Computed values

MgVPt6 [P4/mmm, tetragonal] | r²SCAN | Neel temperature: 150 K | Curie Weiss temperature: 206 K | fastest magnon speed: 24 km/s | slowest magnon speed: 12 km/s
Y3CuGeS7 [P63, hexagonal], negative charge carriers (e⁻) | HSE06 with spin–orbit coupling | highest power factor over relaxation time (300 K): 18 ×10¹⁰ W/(m K² s)
Ba2NiAuN [P4/mmm, tetragonal], 197Au Mössbauer spectroscopy | r²SCAN | quadrupole splitting (Au): -0.89 mm/s | field gradient Vzz (Au): -8.37 ×10²¹ V/m² | field gradient's asymmetry (Au): 0.00
hafnium silicon selenide [P4/nmm, tetragonal], hole carriers | HSE06 with spin–orbit coupling | Seebeck coefficient at 900 K (doping 1e+18 per cm³): -2 μV/K | Seebeck coefficient at 900 K (doping 1e+19 per cm³): -2 μV/K
Ca5P3 [Pnma, orthorhombic] | HSE | computed band gap: 1.0 eV
SrSO4 [P6422], at 300 K | r²SCAN | lattice thermal conductivity within one 100 nm grain (a): 1.7 W/(m K) | lattice thermal conductivity within one 100 nm grain (b): 1.7 W/(m K) | lattice thermal conductivity within one 100 nm grain (c): 3.6 W/(m K)
Ta2O3(TeO3)2 [P21/c, monoclinic], substitutional Tb on the Te site, site 4e at 0.46 0.06 0.83, in the growth that favours it most | r2SCAN with HSE06 band edges | formation energy with Fermi level at valence band top (charge +2): -0.52 eV
InSb0.3125As0.6875/Al0.9375In0.0625Sb interface, pseudomorphic on GaSb(001) | HSE06 with spin–orbit coupling | hole barrier from the first layer into the second: 0.085 eV | computed first layer's gap: 0.097 eV
rutile germania [P42/mnm, tetragonal], substitutional Mn on the Ge site, in the growth that favours it most | r2SCAN with HSE06 band edges | formation energy with Fermi level in mid gap: 0.07 eV
Tl2NiI2Cl2 [Fmmm, orthorhombic] | r2SCAN+U+rVV10 | sizes of spin moments (with spin-orbit coupling, Ni): 1.62 μB
CrMoSe4 [P-6m2, hexagonal] | r2SCAN+rVV10 | rms displacement along one axis at 298 K (Cr): 0.087 Å | rms displacement along one axis at 298 K (Mo): 0.073 Å | rms displacement along one axis at 298 K (Se): 0.086 Å
CuAlSeS [I212121, orthorhombic] | r²SCAN (remark: signs depend on the cell's orientation) | ions' part of the Pockels coefficient (r41): 0.63 pm/V | ions' part of the Pockels coefficient (r52): 0.62 pm/V | ions' part of the Pockels coefficient (r63): 0.56 pm/V
Mg2IrAl3 [P63/mmc, hexagonal], 193Ir Mössbauer spectroscopy | r²SCAN | quadrupole splitting (Ir): -2.96 mm/s | field gradient Vzz (Ir): -19.2 ×10²¹ V/m² | field gradient's asymmetry (Ir): 0.00
Fe7Co [C2/m, monoclinic] | r2SCAN with spin–orbit coupling | orbital moments (spins along [1 0 0.22], Co): 0.071 μB | orbital moments (spins along [0.14 0 1], Co): 0.070 μB
As2OS2 [P1, triclinic] | r2SCAN+rVV10 shifted to the HSE06 gap | direct absorption at 589 nm: 4.4 per μm | efficiency of an ideal solar cell 0.5 μm thick by direct absorption: 19.9 %
AuIn6Sn2 [P-62m, hexagonal] | r²SCAN | energy above hull: 69 meV/atom
AuAsO4 [C2/c], W on As's site | r2SCAN with HSE06 band edges | zero phonon line (hole capture at charge 0): 2.35 eV | relaxation energy (hole capture at charge 0): 0.30 eV | mean phonon energy (hole capture at charge 0): 79 meV | emission peak if radiative (hole capture at charge 0): 2.06 eV | emission width at 300 K (hole capture at charge 0): 0.38 eV
ThPSe [P4/nmm, tetragonal], negative charge carriers (e⁻) | r2SCAN with spin–orbit coupling (remark: The undoped crystal's own electrons and holes change the coefficient by 10 μV/K or more up to 10²¹ per cm³ at 300 K, up to 10²¹ at 600 K and up to 10²¹ at 900 K, and the second set's often at heavier doping and lower temperature too. Those values, of which some even have their sign reversed, hang on the overlap, and on giving electrons and holes the same relaxation time. r2SCAN can close a real gap) | Seebeck coefficient at 900 K (doping 1e+18 per cm³): 3 μV/K | Seebeck coefficient at 900 K (doping 1e+19 per cm³): 3 μV/K | Seebeck coefficient at 900 K (doping 1e+20 per cm³): 3 μV/K | Seebeck coefficient at 900 K (doping 1e+21 per cm³): 3 μV/K
BaSrMgPd [R3m] | r2SCAN+rVV10 | states at Fermi level: 0.47 per eV per atom | unenhanced Sommerfeld coefficient: 4.40 mJ/(mol K²)
Sc2FeRh [P4/mmm, tetragonal] | r²SCAN | Curie temperature: 877 K | mean field temperature: 1130 K | Curie Weiss temperature: 1130 K | magnon bandwidth: 647 meV | spin wave stiffness: 1620 meV Å² | exchange stiffness: 15 pJ/m
Ba3ScIrO6 [R-3c, rhombohedral], 193Ir Mössbauer spectroscopy | r²SCAN | quadrupole splitting (Ir): 0.52 mm/s | field gradient Vzz (Ir): 3.35 ×10²¹ V/m² | field gradient's asymmetry (Ir): 0.00
Th2Co2Au [Cmmm, orthorhombic] | r²SCAN | field gradient Vzz (Au): -42.5 ×10²¹ V/m² | field gradient's asymmetry (Au): 0.07 | quadrupole coupling size (Au): 562 MHz | highest NQR line (Au): 281 MHz
rhombohedral LAO, O vacancy | r²SCAN | transition level above valence band (+2/+1): 2.73 eV | transition level above valence band (+1/0): 3.17 eV
CoNiCu2 [R3m, rhombohedral] | r2SCAN with spin–orbit coupling | magnetic anisotropy constant: 0.49 MJ/m³ | magnetic anisotropy energy: 0.068 meV per magnetic atom | magnetic anisotropy field: 1.9 T | magnetic hardness parameter: 1.21 | bound on the energy product: 84 kJ/m³
ScNi4Sb [F-43m, cubic] | r²SCAN | lowest plasmon: 14.91 eV
LiBaBO3 [P21/c, monoclinic], at 300 K | r²SCAN | four phonon percent of heat carrying phonons scattering: 10 | tunnelling percent of conductivity: 15
KNiPaS3 [Cmcm] | r2SCAN shifted to the HSE06 gap | direct absorption at 589 nm: 19 per μm
P42/mbc PdSe(001) on P-4m2 InGaAs2(001) [zincblende (100)] | r2SCAN+rVV10 with HSE06 band edges (remark: this method missed its lab check) | conduction offset (film less substrate): -0.14 eV
A15 Ti3Sb | r²SCAN | Curie temperature: 177 K | mean field temperature: 227 K | Curie Weiss temperature: 227 K | magnon bandwidth: 251 meV | spin wave stiffness: 153 meV Å² | exchange stiffness: 2.2 pJ/m
Fe2RhAl3 [P4/mmm] | r2SCAN with spin–orbit coupling | magnetic anisotropy constant: 0.22 MJ/m³ | magnetic anisotropy energy: 0.054 meV per magnetic atom
molybdenum dinitride [P63/mmc, hexagonal], substitutional Si on the N site | HSE | transition level above valence band (0/-1): 0.03 eV | transition level below conduction band (0/-1): 1.55 eV
SrCo2Ga2B [P4/mmm] | r2SCAN with spin–orbit coupling | magnetic anisotropy constant: 0.12 MJ/m³ | magnetic anisotropy energy: 0.034 meV per magnetic atom